Calculated properties

When the band of the umbrella of CH3 bonded to O (3 modes per cell) at the reacting site before the step O-Hf(OMe)3* → O-HfH(OMe)2* + H2C=O (earlier: Hf(OMe)4 monomer binds at O-H and loses OMe as MeOH) on α-cristobalite SiO2(101) surface with 4.9 single silanol groups per nm² (cell area 1.6 nm²) is calculated with PBEsol (remark: such values missed their lab check in r2SCAN+rVV10), the intensity-weighted band center in the harmonic approximation is 1407 cm⁻¹.
When HCl* → Cl* + H* on Si-terminated NbSi2(10-12) with 5.2 Cl/nm² preadsorbed (surface cell area 1.53 nm²) is calculated with harmonic transition-state theory on optB88-vdW//rev-vdW-DF2 (remark: the same calculation in rev-vdW-DF2 missed its lab check on clean surfaces' barriers; any barrier to entering the layer is left out), the log10(sr) at 300 °C, with sr the reactive sticking coefficient without blocking by the layer is -1.3.
When a Cl atom occupying a C lattice site neighboring a P atom occupying a Si lattice site in 4H-silicon carbide (4H polytype, charge +1, spin 1/2, on the hexagonal site of C and the hexagonal site of Si, about Cs symmetry, nucleus: Si with 4 C at 1.88 to 1.90 Å, 2.65 Å from the atom with the most spin, mean of 2 alike) is calculated with r2SCAN on HSE06 geometries (remark: the isotropic part lacks core polarization), the isotropic ²⁹Si hyperfine parameter A_iso is -22.8 MHz and the axial spin-dipolar term b of the ²⁹Si A-tensor (A∥ = a_iso + 2b) is -1.08 MHz.
We ran r2SCAN on HSE06 geometries on a Si atom occupying a Ga lattice site neighboring a P vacancy in zinc-blende gallium phosphide (space group F-43m, cubic) (charge +1, spin 1/2, about Cs symmetry, nucleus: P with 4 Ga at 2.35 to 2.38 Å, 5.89 Å from the atom with the most spin, mean of 2 alike) (remark: this charge is never the stable one; the isotropic part lacks core polarization) and found that its isotropic ³¹P hyperfine coupling constant is 89.3 MHz and its ³¹P dipolar HFC A_dip (A∥ = A_iso + 2A_dip) is 14.6 MHz.